Simulation summary

With HSE06@PBE, we obtain for a sheet of InGa5Se4S2 (Cm) (2 layers) a calculated E$_{g}$ of 2.27 eV.
With GGA-PBE, we obtain for a (110)-oriented surface of TaAl (P4/mmm) (film thickness 6.0 Å) an average DOS within approximately ±0.2 eV of the Fermi level of 0.686 states/eV per atom.